Calculated properties

r²SCAN run on a-In-Ga-Zn-O (In:Ga:Zn = 5:1:6) containing an O_i defect, charge -1, with O bonded to Ga at 1.93 Å, Zn at 2.00 Å, In at 2.30 Å (remark: a learned potential made the glass; a lower form of another sort isn't counted) finished: Bader charge of that O = -1.09 e